Calculated properties

HSE06 on r²SCAN geometries gives an In atom (bonded to 5 O; to 6 O without the defect; 2.36 Å from the defect) at an O vacancy (charge 0; the missing O was bonded to 2 In and 1 Ga; nearest metals Ga at 1.6 Å, In at 1.8 Å, In at 2.4 Å, Ga at 3.3 Å and Zn at 3.4 Å) in amorphous InGaZnO4 quenched at 3 K/ps (remark: such values missed their lab check, which had only other elements; a learned potential made the glass) a quadrupole coupling C_Q of ¹¹⁵In of -356 MHz.